DFT results

r2SCAN+rVV10 predicts that delafossite AgAlO₂ in R3̄m has a bulk modulus of 180 GPa.